Calculated properties

MgAlO(PO4) in P21/c, electrons by HSE06 with spin–orbit coupling -> Seebeck coefficient α for a doping density of 1e+18/cm³ at 600 K -490 μV K⁻¹, Seebeck coefficient α for a doping density of 1e+19/cm³ at 600 K -294 μV K⁻¹, Seebeck coefficient α for a doping density of 1e+20/cm³ at 600 K -122 μV K⁻¹
Al2 Mn1 Te4 in I4̄2m by r2SCAN+rVV10 and PBEsol+U (remark: signs depend on the cell's orientation) -> piezoelectric stress coefficient e14 -0.05 C/m2, piezoelectric stress coefficient e36 -0.02 C/m2